NaNbSe2 (P63/mmc, #194) / r²SCAN (remark: without LO-TO splitting) / highest phonon wavenumber at q = 0 (without LO–TO splitting): 309 1/cm
BeHfSe3 (Cmc21, #36) / r2SCAN+rVV10 (remark: without LO-TO splitting) / highest phonon wavenumber at q = 0 (without LO–TO splitting): 504 1/cm